Calculated properties

Formula; Space group; Functional; Long-wavelength refractive index; High-frequency dielectric constant ε_∞; n(589 nm); Long-wavelength birefringence; Birefringence (λ = 589 nm); Abbe number
monoclinic ScK2CsF6; P2_1/c; r²SCAN shifted to the HSE06 gap; 1.44; 2.08; 1.45; 0.006; 0.007; 84
Na2TlPuF6; R3; r²SCAN shifted to the HSE06 gap; 1.55; 2.41; 1.57; 0.009; 0.009; 55